Simulation summary

r2SCAN+rVV10 predicts that the etch step (*O)3SiF + CF2(g) → (*O)2SiF-CF2-*O (CF2 inserting into the Si-O back bond) on α-cristobalite SiO2(101) with 4.9 F per nm² (1.63 nm² cell) (remark: charges from the smooth valence density) has a total Bader charge of the gas-derived atoms at the transition state of -0.17 e and a summed Bader partial charge of the atoms supplied by the gas (after reaction, before product desorption) of -0.11 e.